Computed values

Task: estimate the r2SCAN+rVV10 with HSE06 band edges result for tetragonal CaMoO<sub>4</sub>(101) covered by hexagonal ZnO(10-10).
Answer: E<sub>v</sub>(film) - E<sub>v</sub>(substrate) 1.22 eV and E<sub>c</sub>(film) - E<sub>c</sub>(substrate) -1.08 eV

Q: What does r2SCAN+rVV10 with HSE06 band edges give for cubic BaSnO<sub>3</sub>(100) covered by cubic Li<sub>3</sub>Sb(100)?
A: The E<sub>v</sub>(film) - E<sub>v</sub>(substrate) is 3.47 eV and the E<sub>c</sub>(film) - E<sub>c</sub>(substrate) is 1.91 eV.